Simulation summary

Task: estimate the PBEsol on r²SCAN+rVV10 geometries result for a free-standing (110) film of 8 cation layers cut from monoclinic (P21/c) ZrO2 (with 5 H2O taken up on each face per 39 Å² cell) (remark: not checked against measurements; some molecules are loosely bound and turn easily; sensitive to the arrangement of H).
Answer: magnitude of the vacuum-level offset between the two faces 0.00 eV

Task: estimate the r²SCAN+rVV10 result for a free-standing (10-10) film of 6 cation layers cut from wurtzite (P63mc) AlN (2×1 cell, with 2 HF taken up on each face per 31 Å² cell) (remark: not checked against measurements; sensitive to the arrangement of H).
Answer: magnitude of the vacuum-level offset between the two faces 0.01 eV and ionization potential change ΔI compared with the bare slab (bulk valence band top to vacuum level, both faces averaged) 2.22 eV